DFT results

When neutral Sn on the S site (SnS) (site 1 of 4) in SnW₂NbS₈ (P-6m2) (calculated in a cell of 36 atoms) is calculated with GFN1-xTB (tight binding) (remark: doubtful: it relaxed to a cell whose proportions differ from the given one's by over 8%), the mean density of states in a window of roughly ±0.4 eV centred on EF is 0.381 states/eV per atom.

We ran vdW-DF-cx on CuBiSeO(100) (P4/nmm) (7.7 Å slab) (remark: doubtful: it includes the strain energy of another functional's geometry) and found that its surface energy σ is 0.81 J m⁻².

When InGaAlP3 (Imm2) is calculated with PBE+D3(BJ), the directionally averaged hole effective mass (harmonic mean) is 0.243 m₀.

We ran PBEsol on Ag substituting for Cd in CdZnO2 (P3m1) (1 in 9) and found that its a is 3.357 Å, its lattice constant c is 5.675 Å, its average bond length at the dopant site (4 nearest neighbors) is 2.189 Å and its volume change per atom is -0.659 %.

When Al₅Co₂Rh₃(100) (C2/m) (12.0 Å slab) is calculated with PBE, the mean density of states in a window of roughly ±0.2 eV centred on EF is 0.453 states/eV per atom.

We ran PBEsol on Si2CGe (P3m1) and found that its atomic volume is 15.1 Å^3/atom.

When a neutral In-on-Al antisite in InGa2AlO6 (R3) (40-atom cell, from the pure elements) is calculated with MACE-MPA-0 (machine-learned potential), the E_f is 4.20 eV.

When the (11-20) surface of AuAgAl (R3m) (4.4 Å film) is calculated with r2SCAN+rVV10, the mean density of states in a window of roughly ±0.2 eV centred on EF is 0.488 states/eV per atom.